HfGe (110) surface (space group Cmcm), 10.4 Å slab; MS-PBEl; WF: 3.05 eV